Crystal	Space group	Theory	Result
Sc2HfZn8	C2/m, #12	DFT (r2SCAN)	mean Bader charge (Sc) 1.47 e; mean Bader charge (Hf) 1.40 e; mean Bader charge (Zn) -0.54 e
Rb2LiInAs2	Ibam, #72	r2SCAN+rVV10	mean Bader charge (Rb) 0.73 e; mean Bader charge (Li) 0.87 e; mean Bader charge (In) 0.65 e; mean Bader charge (As) -1.49 e